Simulation summary

With HSE06 on r2SCAN+rVV10 geometries, we obtain for an unsupported 8-cation-layer (110) slab cleaved from ferroelectric o-HfO₂ (Pca21) (polarization along c, NH substituted for O on both surfaces, 3 per surface per 36 Å² cell) (remark: not checked against measurements; sensitive to the arrangement of H; the k-mesh can miss a band edge) an energy from the valence band maximum to the vacuum level (average of both surfaces) of 5.92 eV, a χ (mean of both faces) of 1.38 eV and a calculated band gap Eg (counting any surface states) of 4.5 eV.

With one-shot HSE06 on r2SCAN+rVV10 orbitals and geometries, we obtain for a vacuum-separated ZrO₂ (1̄01) slab containing 8 cation layers and constructed from the monoclinic structure (space group P21/c) (each surface carrying 3 added HF per 35 Å²) (remark: this method missed its lab check; sensitive to the arrangement of H; the k-mesh can miss a band edge) an ionisation energy I from bulk Ev (mean of top and bottom faces) of 8.71 eV.

With one-shot HSE06 on r2SCAN+rVV10 orbitals and geometries, we obtain for an unsupported 5-cation-layer (111) slab cleaved from ferroelectric o-Hf₀.₅Zr₀.₅O₂ (Pca21) (pristine surfaces, applied biaxial strain +1.5%, c-axis polarization, Hf and Zr occupying alternate cation planes) (remark: this method missed its lab check; the k-mesh can miss a band edge) an ionization energy from the bulk VBM at the positive polar surface of 7.38 eV and an ionization energy from the bulk VBM at the negative polar surface of 8.67 eV.